- PbFCl-type NdSeF (111), Nd termination above Se, from the bulk band edges: r2SCAN (remark: 4f levels left out) CBM depth below vacuum 3.14 eV
- Al2AsP (I-42d), (102) surface, ending in Al2AsP over Al2AsP, from the bulk band edges: HSE06 CBM depth below vacuum 3.84 eV
- Ba5Ta4O15 (P-3m1), (01-11) surface, ending in BaO2 over O, from the bulk band edges: HSE06 CBM depth below vacuum 2.09 eV
- tetragonal Cu₂InGaTe₄ (001) (I-42m), half a layer of Cu termination above 2 Te, from the bulk band edges: HSE06 CBM depth below vacuum 4.07 eV
- CdZnSe2 (P3m1), (10-12) surface, ending in half a plane of Se over CdSe, from the bulk band edges: r2SCAN+rVV10 CBM depth below vacuum 4.94 eV
- orthorhombic SrHfO₃ (001) (Cmcm), O termination above Hf₂O₂, from the bulk band edges: r2SCAN CBM depth below vacuum 1.39 eV
- rhombohedral Mn₂AlCr₃Se₈ (01-12) (R-3m), half a layer of Mn termination above 2 Se and 2 Cr, from the bulk band edges: r2SCAN CBM depth below vacuum 5.06 eV
- monoclinic Sb₃AsTe₆ (10-1) (P2₁/m), Te termination above Sb, Te and Sb, from the bulk band edges: r2SCAN+rVV10 CBM depth below vacuum 4.44 eV
- monoclinic Ca₅P₈ (10-1) (C2/m), P termination above P and Ca₅P₄, from the bulk band edges: HSE06 CBM depth below vacuum 2.84 eV
- C12H12BN8Tl (P-1), (001) surface, ending in H (out of NH) over half a plane of C2H2, C, H, N (out of NH) and Tl, from the bulk band edges: r2SCAN+rVV10 CBM depth below vacuum 1.05 eV
- AlSiSe3 (P-31m), (10-13) surface, ending in Se over Se, half a plane of Si, Se, Al, Se and Se, from the bulk band edges: r2SCAN+rVV10 CBM depth below vacuum 3.98 eV
- perovskite YCrO₃ (001), O termination above 2 O and Y, from the bulk band edges: HSE06 CBM depth below vacuum 1.26 eV
- Pb2NbO2(SeO3)2Cl (P21), (100) surface, ending in O over Se, from the bulk band edges: r2SCAN CBM depth below vacuum 4.22 eV
- monoclinic MgCrO₄ (001) (C2/m), 2 O termination above Mg, from the bulk band edges: HSE06 CBM depth below vacuum 4.67 eV
- triclinic Bi₂MnCrO₆ (110) (P1), O termination above O, O and 2 Bi, from the bulk band edges: HSE06 CBM depth below vacuum 3.11 eV
- pyrite-type RuS₂ (111) (Pa-3), 3 S termination above S, from the bulk band edges: r2SCAN CBM depth below vacuum 5.75 eV